Computed values

When a neutral vacancy on the Al sublattice in cubic AlN (F-43m) (32-atom supercell, Al-rich conditions) is calculated with SevenNet-0 (machine-learned potential), the formation enthalpy is 9.45 eV.
We ran optB88-vdW on a Ga-on-Si substitution (next to 3 Ni and 6 Pd) in NiPdSi (P31m) (substituted fraction x = 1/9) (remark: doubtful: it includes the strain energy of another functional's geometry) and found that its substitution energy E_sub is 0.18 eV.